Calculated properties

We ran r2SCAN-D4/SMD//B3LYP-D4 with no outer waters on the aqueous conversion of [Ni(C2H6NO)(H2O)4]⁺ (octahedral, triplet, ligand bound by 1 alcohol O and 1 amine N) to [Ni(C2H7NO)(OH)(H2O)3]⁺ (octahedral, triplet, ligand bound by 1 alcohol OH and 1 amine N, protonated at coordinated alcohol O) (balanced by liquid water; ligand, in any protonation state: ethanolamine) (remark: not checked against measurements) and found that its ΔG⦵ at 25 °C is 8.7 kJ mol⁻¹.
When the aqueous conversion of [Fe(C2H8N2)2(H2O)2]³⁺ (octahedral, doublet, ligand bound by 4 amine N) to [Fe(C2H8N2)(C2H9N2)(OH)(H2O)2]³⁺ (octahedral, sextet, ligand bound by 3 amine N, protonated at amine N) (balanced by liquid water; ligand, in any protonation state: ethylenediamine) is calculated with PBE0-D3(BJ)/SMD//B3LYP-D4 with no outer waters (remark: not checked against measurements), the ΔG⦵ at 25 °C is -36.9 kJ mol⁻¹.
We ran r2SCAN-D4/SMD//B3LYP-D4 with no outer waters on the aqueous conversion of [Sn(C6H6O7)(OH)2(H2O)2] (distorted octahedral, singlet, ligand bound by 1 alcohol O and 1 carboxyl O, protonated at carboxyl O ×2) to [Sn(C6H5O7)(OH)(H2O)2] (octahedral, singlet, ligand bound by 1 alcohol O and 2 carboxyl O, protonated at carboxyl O) (balanced by liquid water; ligand, in any protonation state: citrate) (remark: not checked against measurements) and found that its ΔG⦵ at 25 °C is 2.8 kJ mol⁻¹.
We ran PBE0-D3(BJ)/SMD//B3LYP-D4 with no outer waters on the aqueous conversion of [Ta(C3H7NO2)(OH)5] (octahedral, singlet, ligand bound by 1 carboxyl O, protonated at amine N) to [Ta(C3H6NO2)(OH)4] (octahedral, singlet, ligand bound by 1 amine N and 1 carboxyl O) (balanced by liquid water; ligand, in any protonation state: β-alaninate) (remark: not checked against measurements) and found that its ΔG⦵ at 25 °C is -11.4 kJ mol⁻¹.
We ran ωB97M-V/SMD//B3LYP-D4 with no outer waters on the aqueous conversion of [AsO2(HO2)2]⁻ (distorted tetrahedral, singlet, ligand bound by 2 O, protonated at O ×2) to [AsO(HO2)2(OH)2]⁻ (trigonal bipyramidal, singlet, ligand bound by 2 O, protonated at O ×2) (balanced by liquid water; ligand, in any protonation state: peroxide) (remark: not checked against measurements) and found that its ΔG⦵ at 25 °C is 9.0 kJ mol⁻¹.
We ran r2SCAN-D4/SMD//B3LYP-D4 with no outer waters on the aqueous conversion of [GeF3(OH)2]⁻ (trigonal bipyramidal, singlet) to [GeF3(OH)2(H2O)]⁻ (octahedral, singlet) (liquid water as the balancing species) (remark: not checked against measurements) and found that its ΔG⦵ at 25 °C is 21.6 kJ mol⁻¹.
When the aqueous conversion of [ScF3(H2O)3] (octahedral, singlet) to [ScF3(H2O)4] (pentagonal bipyramidal, singlet) (liquid water as the balancing species) is calculated with PBE0-D3(BJ)/SMD//B3LYP-D4 with no outer waters (remark: not checked against measurements), the ΔG⦵ at 25 °C is 31.9 kJ mol⁻¹.
When the aqueous conversion of [Co(OH)4(H2O)2]⁻ (octahedral, singlet) to [Co(OH)4]⁻ (tetrahedral, quintet) (liquid water as the balancing species) is calculated with ωB97M-V/SMD//B3LYP-D4 with 12 explicit outer waters and a learned potential's vibrations (remark: not checked against measurements; unsure by about 10 kJ/mol), the ΔG⦵ at 25 °C is 16.0 kJ mol⁻¹.
When the aqueous conversion of [Cu(C4H5NO4)(H2O)]⁻ (distorted T-shaped, singlet, ligand bound by 1 amine N and 1 carboxyl O) to [Cu(C4H5NO4)]⁻ (T-shaped, singlet, ligand bound by 1 amine N and 2 carboxyl O) (balanced by liquid water; ligand, in any protonation state: iminodiacetate) is calculated with PBE0-D3(BJ)/SMD//B3LYP-D4 with no outer waters (remark: not checked against measurements), the ΔG⦵ at 25 °C is -0.1 kJ mol⁻¹.
We ran ωB97M-V/SMD//B3LYP-D4 with no outer waters on the aqueous conversion of [Cu(C2H2N3)(H2O)4]⁺ (square pyramidal, doublet, ligand bound by 1 ring N) to [Cu(C2H2N3)(H2O)3]⁺ (square planar, doublet, ligand bound by 1 ring N) (balanced by liquid water; ligand, in any protonation state: 1,2,3-triazole) (remark: not checked against measurements) and found that its ΔG⦵ at 25 °C is 10.6 kJ mol⁻¹.
When the aqueous conversion of [BiCl4(H2O)2]⁻ (octahedral, singlet) to [BiCl4]⁻ (seesaw, singlet) (liquid water as the balancing species) is calculated with r2SCAN-D4/SMD//B3LYP-D4 with no outer waters (remark: not checked against measurements), the ΔG⦵ at 25 °C is -1.9 kJ mol⁻¹.
We ran ωB97M-V/SMD//B3LYP-D4 with no outer waters on the aqueous conversion of [Cu(CN)(H2O)3] (roughly tetrahedral, singlet, ligand bound by 1 C) to [Cu(CN)(H2O)] (linear, singlet, ligand bound by 1 C) (balanced by liquid water; ligand, in any protonation state: cyanide) (remark: not checked against measurements) and found that its ΔG⦵ at 25 °C is -9.5 kJ mol⁻¹.
We ran PBE0-D3(BJ)/SMD//B3LYP-D4 with no outer waters on the aqueous conversion of [Sb(OH)2(H2O)2]⁺ (seesaw, singlet) to [Sb(OH)2(H2O)]⁺ (trigonal pyramidal, singlet) (balanced by liquid water) (remark: not checked against measurements) and found that its ΔG⦵ at 25 °C is 12.2 kJ mol⁻¹.
When the aqueous conversion of [La(OH)3(H2O)5] (dodecahedral, singlet) to [La(OH)3(H2O)3] (trigonal prismatic, singlet) (liquid water as the balancing species) is calculated with ωB97M-V/SMD//B3LYP-D4 with 12 explicit outer waters and a learned potential's vibrations (remark: not checked against measurements; unsure by about 10 kJ/mol), the ΔG⦵ at 25 °C is 8.0 kJ mol⁻¹.
When the aqueous conversion of [Co(C4H4O4)(H2O)5] (octahedral, quartet, ligand bound by 1 carboxyl O) to [Co(C4H4O4)(H2O)4] (octahedral, quartet, ligand bound by 2 carboxyl O) (balanced by liquid water; ligand, in any protonation state: succinate) is calculated with r2SCAN-D4/SMD//B3LYP-D4 with no outer waters (remark: not checked against measurements), the ΔG⦵ at 25 °C is 9.9 kJ mol⁻¹.
When the aqueous conversion of [CuF2(H2O)4] (octahedral, doublet) to [CuF2(H2O)3] (square pyramidal, doublet) (liquid water as the balancing species) is calculated with ωB97M-V/SMD//B3LYP-D4 with 12 explicit outer waters and a learned potential's vibrations (remark: not checked against measurements; unsure by about 10 kJ/mol; a structure keeps a stray imaginary mode), the ΔG⦵ at 25 °C is 2.0 kJ mol⁻¹.